Calculated properties

We ran LAK on r²SCAN geometries on a Ga atom (bonded to 4 O at 1.81 to 1.91 Å) (the higher in coupling of 2 such) in underdense amorphous InGaZnO₄ of density 4.75 g/cm³ (pristine structure from quench run 2) (remark: such values missed their lab check; a learned potential made the glass) and found that its ⁷¹Ga quadrupole coupling C_Q (eQV_zz/h) is 17.9 MHz.